At the DFT-r2SCAN level, Y2Pt4InSn3 (space group P-4m2) shows a permittivity at 633 nm (ε1) of -2.1 and a permittivity at 633 nm (ε2) of 11. According to DFT-r2SCAN, LaMg5Ni2 (space group Immm) has a permittivity at 633 nm (ε1) of -8.3 and a permittivity at 633 nm (ε2) of 17. At the DFT-r2SCAN level, Mg<sub>2</sub>Cu<sub>2</sub>Ga<sub>3</sub> (space group C2/m, No. 12) shows a permittivity at 633 nm (ε1) of -14 and a permittivity at 633 nm (ε2) of 29. At the DFT-r2SCAN level, Hf3RhSi3 (space group Cmcm) shows a permittivity at 633 nm (ε1) of 2.8 and a permittivity at 633 nm (ε2) of 17. According to DFT-r2SCAN, Ni3Al2 (space group P63/mmc) has a permittivity at 633 nm (ε1) of -13 and a permittivity at 633 nm (ε2) of 21. According to DFT-r2SCAN, La<sub>3</sub>Ga<sub>3</sub>Ge<sub>2</sub> (space group Cmcm, No. 63) has a permittivity at 633 nm (ε1) of 5.6 and a permittivity at 633 nm (ε2) of 17. According to DFT-r2SCAN, SrIn<sub>4</sub> (space group Cmcm, No. 63) has a permittivity at 633 nm (ε1) of -19 and a permittivity at 633 nm (ε2) of 15. At the DFT-r2SCAN level, Ti<sub>3</sub>VC<sub>2</sub>As<sub>2</sub> (space group P3m1, No. 156) shows a permittivity at 633 nm (ε1) of 0.47 and a permittivity at 633 nm (ε2) of 18. According to DFT-r2SCAN, Ni2IrInB (space group P4/mmm) has a permittivity at 633 nm (ε1) of -1.9 and a permittivity at 633 nm (ε2) of 19. According to r2SCAN+rVV10, Ba<sub>2</sub>Rh<sub>2</sub>Sb (space group C2/c, No. 15) has a permittivity at 633 nm (ε1) of 3.6 and a permittivity at 633 nm (ε2) of 18. According to DFT-r2SCAN, LaIrSb (space group P-62m, No. 189) has a permittivity at 633 nm (ε1) of 11 and a permittivity at 633 nm (ε2) of 14. At the DFT-r2SCAN level, Sc<sub>2</sub>OsTl (space group P4/mmm, No. 123) shows a permittivity at 633 nm (ε1) of 3.3 and a permittivity at 633 nm (ε2) of 26. According to DFT-r2SCAN, Y2RhPd (space group P4/mmm) has a permittivity at 633 nm (ε1) of -5.4 and a permittivity at 633 nm (ε2) of 9.5. According to DFT-r2SCAN, BaMgAg<sub>3</sub> (space group P6<sub>3</sub>/mmc, No. 194) has a permittivity at 633 nm (ε1) of -12 and a permittivity at 633 nm (ε2) of 14. According to DFT-r2SCAN, ScZr2Pt9 (space group P4/mmm) has a permittivity at 633 nm (ε1) of 14 and a permittivity at 633 nm (ε2) of 35. At the DFT-r2SCAN level, La<sub>2</sub>YRh<sub>2</sub> (space group P4/mbm, No. 127) shows a permittivity at 633 nm (ε1) of 2.7 and a permittivity at 633 nm (ε2) of 27. According to DFT-r2SCAN, Sc<sub>3</sub>ZrZn<sub>2</sub> (space group P4/mmm, No. 123) has a permittivity at 633 nm (ε1) of 0.91 and a permittivity at 633 nm (ε2) of 17. According to DFT-r2SCAN, ScAgZn14 (space group Amm2) has a permittivity at 633 nm (ε1) of -19 and a permittivity at 633 nm (ε2) of 31. At the DFT-r2SCAN level, Mg5Pt6Au (space group Immm) shows a permittivity at 633 nm (ε1) of -6.0 and a permittivity at 633 nm (ε2) of 18. At the DFT-r2SCAN level, Ca3YS4 (space group Pmmm) shows a permittivity at 633 nm (ε1) of 1.6 and a permittivity at 633 nm (ε2) of 0.56. According to DFT-r2SCAN, TiTa<sub>4</sub>Fe<sub>5</sub> (space group P4/mmm, No. 123) has a permittivity at 633 nm (ε1) of 5.1 and a permittivity at 633 nm (ε2) of 25. At the DFT-r2SCAN level, CaRh2P2 (space group P-3m1) shows a permittivity at 633 nm (ε1) of 3.0 and a permittivity at 633 nm (ε2) of 13. At the DFT-r2SCAN level, Mg2PdSn2 (space group I41/amd) shows a permittivity at 633 nm (ε1) of 12 and a permittivity at 633 nm (ε2) of 37. According to DFT-r2SCAN, Nb<sub>3</sub>MnGa<sub>2</sub>C<sub>2</sub> (space group P3m1, No. 156) has a permittivity at 633 nm (ε1) of 6.6 and a permittivity at 633 nm (ε2) of 21.